Compound, Space group, Method, Remark, "Energy of mixing ΔE_mix (reference states: In₄AlP₃As₂ and Ga₄AlP₃As₂, both in space group I4̄m2) [meV per atom]"
In₇GaAl₂P₆As₄, No. 5, r2SCAN+D3(BJ), doubtful: it includes the strain energy of another functional's geometry, 5.582